Within HSE06 with spin-orbit coupling, gold phosphide (Au<sub>2</sub>P<sub>3</sub>) (C2/m) is found to have a spin–orbit lowering of the HSE06 gap E<sub>g</sub> of 0.00 eV.